First-principles data

| Compound | Space group | System | Theory | Remark | Result |
|---|---|---|---|---|---|
| Ru₂Zr | P6₃/mmc | r2SCAN structure | PBEsol + Boltzmann transport with a constant relaxation time | the same calculation in r2SCAN missed its lab check on Hall coefficients for a constant mean free path; the mean Hall coefficient's sign depends on the scattering that is assumed | ordinary RH (B ∥ a, B → 0, 295 K) 0.504 ×10⁻¹⁰ m³/C; low-field ordinary Hall coeff. (295 K, B ∥ c, n-type negative) -2.02 ×10⁻¹⁰ m³/C; direction-averaged ordinary low-field Hall coefficient RH at 295 K (negative for electrons) -0.336 ×10⁻¹⁰ m³/C |
| Si(100)-2×1:Cl, with a single Cl on every dimer atom | - | reaction MoO2Cl2 → MoOCl* + O* + Cl* (in which further bonds part too, opening one of the surface's Si-Si bonds, with one of its O inserted into a bond of the surface), 1.18 nm² cell | rev-vdW-DF2//r2SCAN+rVV10 | r2SCAN+rVV10 missed its lab check on barriers; a lower path may exist; a structure isn't fully relaxed; its electronic state is in doubt; other bonds change too; the saddle may be that of another motion | activation energy Ea referenced to the adsorbed state 1.63 eV; ETS − E(separated reactants) 1.37 eV; greatest barrier out of a local minimum on the reaction path 1.61 eV |
| TiN(111), with a full layer of O in the places of the next N, and H on one O in three | - | tricarbonyl(cycloheptatriene)molybdenum adsorbed, 0.93 nm² cell, gas at 10 Pa | transition-state theory on r2SCAN+rVV10 | not checked against measurements | log10 θ_mol,eq (fractional, non-reactive) at 250 °C -5.7 |
| titanium-doped HfO₂ in the polar Pca2_1 phase, Ti on 6.25% of cation sites | - | clamped to the polar phase's (111) plane at -1% biaxial strain, in its own lowest orientation, one quasi-random Hf30Ti2O64 cell | DFT (PBEsol) | not checked against measurements | ΔE relative to the polar Pca2_1 film 0.0 meV per formula unit |
| rs-MgO (16-f.u. supercell, 1 Mg replaced with Be) | - | stress-free, space group R3m, pseudocubic axes a ≤ b ≤ c | DFT (PBEsol) | not checked against measurements; includes local shifts around the defects | polar displacement parallel to a averaged over magnesium sites 0.017 angstrom; average Mg polar off-centering along b 0.017 angstrom; average polar displacement of Mg along c 0.017 angstrom; point-charge polarization with formal ionic charges 11.0 μC/cm² |
| m-O₂Zr | - | substitutional F impurity at the O site paired with interstitial F, in its lowest form at each charge | HSE06 hybrid DFT | the supercell may bias an open shell's anisotropy; not checked against measurements | dΔE_f/dε for (001) in-plane biaxial strain (positive in tension), q = +1, εF = 0 at the VBM 38 meV/%; formation energy change per unit tensile strain under [100] uniaxial stress, q = +1, EF at the valence band maximum 27 meV/% |
| gas-phase RuH₂(PF₃)₂ fragmentation yielding RuH₂(PF₃) and PF₃ | - | - | r2SCAN-D4//ωB97X-D3(BJ) | not checked against measurements | BDE(0 K) 1.77 eV |
| gaseous C4H5F2 (SMILES FC1(F)[CH]CC1) | - | - | ωB97M-V//ωB97X-D3(BJ) | not checked against measurements | adiabatic electron affinity 1.09 eV |
| (Ga, Gd)-codoped w-AlN with Ga on 12.5% and Gd on 12.5% of cation sites | - | stress-free, one quasi-random Al36Ga6Gd6N48 cell, single domain | HSE06 hybrid DFT | not checked against measurements | stiffness matrix element C11 322 GPa; stiffness matrix element C12 133 GPa; stiffness matrix element C13 116 GPa; stiffness matrix element C33 310 GPa; stiffness matrix element C44 94 GPa |
| P42/nmc tetragonal HfO₂, Mg on 3.12% of cation sites, compensating O vacancies on 1.56% of O sites | - | clamped to the polar phase's (001) plane at -1% biaxial strain, in its own lowest orientation, one quasi-random Hf31MgO63 cell | r2SCAN meta-GGA | not checked against measurements; the tetragonal cell is distorted, and is tetragonal only on average | average ion-clamped dielectric constant ε∞ 4.64 |
| cubic O₃Y₂ | - | substitutional Nb impurity at the Y site, on the 8a site with 6 O neighbours at a mean 2.28 Å, with the pure elements as reservoirs | HSE06 hybrid DFT | a hybrid suits this metal reservoir poorly; not checked against measurements | defect formation energy at mid-gap 1.91 eV; lowest-formation-energy charge state at midgap 2 e; formation energy (charge +2, Fermi level at VBM) -3.74 eV; formation energy (charge +1, Fermi level at VBM) -0.13 eV; formation energy (charge 0, Fermi level at VBM) 4.34 eV; formation energy (charge -1, Fermi level at VBM) 9.39 eV |
| glassy InGaZnO₄ | - | O atom (bonded to 1 In, 2 Ga and 1 Zn; 2.70 Å from the defect) at an O vacancy (charge 0; the missing O was bonded to 2 Ga and 1 Zn; nearest metals Ga at 1.3 Å, Zn at 1.9 Å, Ga at 2.5 Å, Ga at 3.1 Å and Zn at 3.4 Å) | r2SCAN meta-GGA | not checked against measurements; a learned potential made the glass; with the core hole its sign may differ | ΔEB(O 1s, initial state) with respect to the pristine-film O average 0.38 eV; initial-state ΔBE(O 1s) vs. the same atom without the defect 0.05 eV |
| PF₃-covered Si-terminated MnP-type RhSi(011) (cell setting b < a < c) | - | 1.58 nm² cell | rev-vdW-DF2 | - | electron work function at a surface coverage of 4.4 nm⁻² 5.37 eV; mean Bader partial charge summed over each adsorbate, at 4.4 adsorbates per square nanometer 0.01 e; electron work function at a surface coverage of 5.1 nm⁻² 5.37 eV; mean Bader partial charge summed over each adsorbate, at 5.1 adsorbates per square nanometer 0.02 e |
| an N dangling bond (backed by two Si) with added F near the interface of Si4O5N2 on Si(001) | - | 4.5 Å into the amorphous Si4O5N2 from interface 2 | r2SCAN meta-GGA | one site in one model; the site was built around H, so may be tight; a lower structure may be missing; not checked against measurements | ΔE_rxn for passivation (ref. molecular F₂, EF at Si midgap, neg. = exothermic) -1.05 eV; reaction energy ΔE of defect + HF → passivated defect + 1/2 H₂ (Fermi level at Si midgap, negative when exothermic) 1.77 eV |
| Ru self-diffusion along the (10-12)[1-210] symmetric tilt grain boundary in hcp Ru | - | - | r2SCAN meta-GGA | this method missed its lab check | total activation energy for diffusion along [1-210] 3.65 eV; total activation energy for diffusion along [10-1-1] 4.13 eV |
| Ge(111) surface with each topmost Ge atom bonded to one H atom | - | etch step (*Ge)GeI3 → *GeI + GeI2(g) (GeI2 leaving), 1.25 nm² cell | r2SCAN+rVV10 | - | newly formed Ge–I bond distance in the product state 2.57 angstrom |